crystal  space group  case  functional  surface energy per unit area [J/m^2]
Pd5Au2Hg2Sb  Cmmm  (010) surface  DFT (r2SCAN)  0.60
Ti6Ru6OsAl  C2/m, no. 12  (111) surface  DFT (r2SCAN)  3.10
Ni3GaGe4Si  Imm2  (031) surface, no spin  DFT (r2SCAN)  0.92
BaCa2Ru2O7  P4_2/mnm, no. 136  (001) surface  r2SCAN+rVV10  1.12